Within r²SCAN+rVV10 on rescaled PBEsol geometries, a kink in the step along [010] on the (100) surface of TiN [Fm-3m] (unreconstructed, from the vicinal (13 -1 3) surface with kinks 6.3 Å apart and terraces 9.1 Å wide, mean of its two sorts of kink) (remark: this method missed its lab check; a single point with large forces left, so relaxing it would change the energy; run without spin, though a magnetic state lies lower) is found to have a kink energy of 474 meV.